{"formula": "CsK3IBr3", "sg": "#221", "case": "neutral K vacancy (V_K), calculated in a cell of 32 atoms", "xc": "DFT (PBEsol)", "total magnetization of the cell [Bohr magnetons]": 0.982, "maximum local spin moment [Bohr magnetons]": 0.060}
{"formula": "Li2BaSrF6", "sg": "P4/mmm", "case": "Cd substituting for Li, 25% Cd", "xc": "DFT (PBE)", "total magnetization of the cell [Bohr magnetons]": 0.993, "maximum local spin moment [Bohr magnetons]": 0.177}
{"formula": "Si5GeN8", "sg": "#9", "case": "B on the Si site (B_Si) (site 2 of 5), site fraction 1/10", "xc": "DFT (PBEsol)", "remark": "doubtful: the moment doesn't fit the electron count, so bands are partly filled on this k-mesh", "total magnetization of the cell [Bohr magnetons]": 0.516, "maximum local spin moment [Bohr magnetons]": 0.158}
{"formula": "CdZn3Se3Te", "sg": "#8", "case": "Sb on the Zn site (Sb_Zn) (site 1 of 3), 8.33% Sb doping", "xc": "revPBE", "remark": "doubtful", "total magnetization of the cell [Bohr magnetons]": 0.409, "maximum local spin moment [Bohr magnetons]": 0.104}